Simulation summary

We ran rev-vdW-DF2 on the decomposition of adsorbed Co(CH3N(CH2)CH2CH2N(CH3)CH3)Cl2 into adsorbed CoCl2 and adsorbed CH3N(CH2)CH2CH2N(CH3)CH3 on the Si-terminated (111) surface of CoSi2 (remark: the saddle has no imaginary mode on a rigid slab; the saddle is mainly another motion than the bond's breaking) and found that its Co-N distance in the transition state (breaking bond) is 3.17 Å, its net Bader charge on the adsorbate in the transition state is -1.51 e and its zero-point correction to the forward barrier is -0.05 eV.
When the reaction Co(iPr-amd)* + H* → Co* + HiPr-amd* on Al/Co-terminated CoAl(110) (HiPr-amd: N,N'-diisopropylacetamidine, iPr-amd: N,N'-diisopropylacetamidinate) is calculated with rev-vdW-DF2 (remark: the saddle is only one stage's, and another may be higher; DFT didn't follow the whole path), the Co-N distance in the transition state (breaking bond) is 2.05 Å, the N-H distance in the transition state (forming bond) is 1.44 Å, the magnitude of the transition state's imaginary frequency (rigid slab) is 1204 cm-1, the net Bader charge on the adsorbate in the transition state is -0.63 e and the zero-point correction to the forward barrier is -0.03 eV.